DFT results

| Compound | Symmetry | Theory | Remark | Result | lab value |
|---|---|---|---|---|---|
| schafarzikite (FeSb<sub>2</sub>O<sub>4</sub>) | - | DFT (PBEsol) | the same as without the splitting, since it is a metal in PBEsol | highest zone-center phonon frequency with LO-TO splitting 659 1/cm | - |
| scheelite-type PbMoO<sub>4</sub> | - | PBE+D3 | D3 may have made this false | highest zone-center phonon frequency with LO-TO splitting 870 1/cm | - |
| NdGaO<sub>3</sub> | #62 | r2SCAN+D3 | - | highest zone-center phonon frequency with LO-TO splitting 707 1/cm | - |
| zircon-type ScPO<sub>4</sub> | - | r2SCAN0 | - | highest zone-center phonon frequency with LO-TO splitting 1252 1/cm | - |
| fluorite-type BaF<sub>2</sub> | - | r2SCAN+rVV10 | - | highest zone-center phonon frequency with LO-TO splitting 347 1/cm; zone-centre longitudinal optic mode frequency 347 1/cm | zone-centre LO phonon = 338 cm⁻¹ (fluorite, F1u mode, infrared) |
| anatase TiO<sub>2</sub> | - | revPBE | - | highest zone-center phonon frequency with LO-TO splitting 798 1/cm | - |
| Nb3Br8 | R-3m | r2SCAN+D3 | with HSE06's ε∞ | highest zone-center phonon frequency with LO-TO splitting 308 1/cm | - |
| B1 BaSe | - | B3LYP | - | highest zone-center phonon frequency with LO-TO splitting 167 1/cm; zone-centre longitudinal optic mode frequency 167 1/cm | zone-centre LO phonon = 156 cm⁻¹ |
| magnetoplumbite-type BaFe<sub>12</sub>O<sub>19</sub> | - | r2SCAN+U | with HSE06's ε∞ | highest zone-center phonon frequency with LO-TO splitting 717 1/cm | - |
| brucite Mg(OH)<sub>2</sub> | - | hybrid DFT (HSE06) | - | highest zone-center phonon frequency with LO-TO splitting 3922 1/cm | - |
| orthorhombic PdSe<sub>2</sub> | - | revPBE | it relaxed far from the starting structure | highest zone-center phonon frequency with LO-TO splitting 252 1/cm | - |
| rock salt SrSe | #225 | DFT (PBEsol) | - | highest zone-center phonon frequency with LO-TO splitting 199 1/cm; zone-centre longitudinal optic mode frequency 199 1/cm | zone-centre LO phonon = 201 cm⁻¹ |
| KNb3O8 | Cmcm | PBEsol, harmonic, on the crystal relaxed again in that | - | highest zone-center phonon frequency with LO-TO splitting 983 1/cm | - |
| Ti2InC | P63/mmc | r2SCAN+rVV10 | the same as without the splitting, since it is a metal in r²SCAN+rVV10 | highest zone-center phonon frequency with LO-TO splitting 639 1/cm | - |
| rock salt EuS | #225 | HSE06+D3 | - | highest zone-center phonon frequency with LO-TO splitting 267 1/cm; zone-centre longitudinal optic mode frequency 267 1/cm | zone-centre LO phonon = 266.5 cm⁻¹ (cubic, IR measurement) |
| cubic CdF<sub>2</sub> | - | BLYP | - | highest zone-center phonon frequency with LO-TO splitting 351 1/cm; zone-centre longitudinal optic mode frequency 351 1/cm | zone-centre LO phonon = 381 cm⁻¹ (fluorite, far-IR reflectance) |